DFT results

SrNbWO6 (Amm2)
functional: r2SCAN meta-GGA
formation energy per atom: -2.82 eV per atom

CaCu (P6$_{3}$/mmc)
functional: the learned potential PET-MAD, at its own relaxed structure and not DFT's
mean atomic volume of the MLFF-optimized structure: 24.02 Å3/atom
formation energy from a machine learning potential at its own optimized geometries: -0.033 eV per atom
energy relative to competing phases from a machine-learning potential at its own optimized geometries: 78 meV per atom

Na$_{2}$Ni$_{2}$(SO$_{4}$)$_{3}$ (C2/c)
functional: r²SCAN+U
mass density: 3.32 g/cc
energy above the convex hull of competing phases: -1 meV per atom

Lu$_{3}$TlC (Pm$\bar{3}$m)
functional: r2SCAN meta-GGA
modulus of rigidity (G): 82 GPa
tensile modulus: 191 GPa

BaNiTe$_{3}$ (P$\bar{1}$)
functional: r2SCAN meta-GGA
formation energy per atom: -0.82 eV per atom

Ca$_{2}$GaSnN$_{3}$ (P2$_{1}$/c)
functional: r2SCAN meta-GGA
mass density: 4.95 g/cc
energy above the convex hull of competing phases: 45 meV per atom
cohesive energy: 4.25 eV per atom

Mn$_{7}$SnO$_{12}$ (Pa$\bar{3}$)
functional: r²SCAN+U
mass density: 5.21 g/cc
energy above the convex hull of competing phases: 24 meV per atom
DOS(E$_{F}$): 0.20 per eV per atom

MnNbN (P4/nmm), double counting: fixed, bands: r2scan, kelvin: 600
functional: r²SCAN+DMFT at 600 K with a fixed double counting, paramagnetic
DMFT spectral gap in the paramagnetic state: 0.0 eV
largest screened local moment along one axis from paramagnetic DMFT: 0.86 μB
largest unscreened (instantaneous) local moment along one axis within DMFT: 2.09 μB

ordered MgSe$_{0.6}$S$_{0.4}$ (R$\bar{3}$m)
functional: r²SCAN+rVV10
mass density: 3.67 g/cc
energy above the convex hull of competing phases: 12 meV per atom
cohesive energy: 3.89 eV per atom

Y$_{3}$SbO$_{7}$ (Amm2)
functional: r²SCAN+rVV10
cell volume per atom: 13.2 Å3/atom

Mg$_{5}$Fe$_{3}$H$_{20}$ (I$\bar{4}$)
functional: r2SCAN meta-GGA
calculated bandgap: 2.42 eV

Mn$_{5}$SiO$_{12}$ (P$\bar{1}$)
functional: r²SCAN+U
cell volume per atom: 9.0 Å3/atom

Mn$_{3}$Fe$_{2}$SiC (Fd$\bar{3}$m), (1 1 0) face
functional: r2SCAN meta-GGA
surface energy: 2.13 J m⁻²

ZrNb$_{3}$Mn$_{6}$Si$_{2}$ (P3m1)
functional: r2SCAN meta-GGA
cell volume per atom: 14.3 Å3/atom

Sc$_{2}$Nb$_{3}$V$_{2}$Mn$_{8}$ (I$\bar{4}$)
functional: r2SCAN meta-GGA
highest magnetic moment on any atom: 3.07 μB
μ_0M_s: 0.00 T
magnitude of the spin polarization at the Fermi level: 0.00 %

SrMo6Se6 (P-6)
functional: HSE06 hybrid DFT
calculated bandgap: 0.41 eV